PBEsol on r2SCAN+rVV10 geometries run on perovskite SrTiO3 with 1 Ba for Sr in 4 formula units, (001) film at +2% biaxial strain, space group Pmm2, pseudocubic axes a ≤ b (remark: not checked against measurements; functionals give different space groups; for one orientation of the dopants) finished: mean Born effective charge of Ba along a = 2.78 e, mean Born effective charge of Ba along b = 2.78 e, mean Born effective charge of Ba along c = 2.70 e, mean Born effective charge of Sr along a = 2.60 e, mean Born effective charge of Sr along b = 2.60 e, mean Born effective charge of Sr along c = 2.54 e